At the RPBE//rev-vdW-DF2 level, NiCl/Si-terminated NiSi2(111) with an I precoverage of 6.1 nm⁻² (1.15 nm² surface supercell) (remark: the same calculation in rev-vdW-DF2 missed its lab check on clean surfaces; an adsorbed state may be short-lived) shows an E_f [reference phases: Ni(s), HCl(g), H2(g)] of -0.32 eV and a change in E_ads with respect to the pristine surface (positive = less strongly bound) of 0.83 eV. According to ωB97M-V//ωB97X-D3(BJ), an intermediate of the gas-phase ligand exchange Ru(CH2CHCH2)2(cod) + BH3 → RuH(CH2CHCH2)(cod) + BH2CH2CHCH2 (singlet, with both the old and the new bonds; cod: 1,5-cyclooctadiene) (remark: not checked against measurements) has an enthalpy change from the free reactants at 298 K of -82.7 kJ mol⁻¹.